[r2SCAN+U] rhombohedral Ni₂O₆SbY (R3), for T = 300 K: frequency at 50% cumulative lattice thermal conductivity = 66 cm^-1, frequency at 90% cumulative lattice thermal conductivity = 135 cm^-1
[r2SCAN+rVV10] orthorhombic Bi₂CaS₄ (Pnma), for T = 300 K: frequency at 50% cumulative lattice thermal conductivity = 35 cm^-1, frequency at 90% cumulative lattice thermal conductivity = 103 cm^-1